DFT results

With DFT-r2SCAN, we obtain for an O atom (bonded to 3 In; 3.79 Å from the defect) at an O vacancy holding one H (charge +1; as H on metal; the missing O was bonded to 2 In and 1 Ga; nearest metals Ga at 1.9 Å, In at 2.3 Å, In at 2.6 Å, Zn at 2.8 Å and In at 3.1 Å) in a-InGaZnO4 model prepared by cooling at 270 K/ps (remark: such values missed their lab check; a learned potential made the glass) a ¹⁷O C_Q of 4.61 MHz and an EFG asymmetry parameter η of 0.35.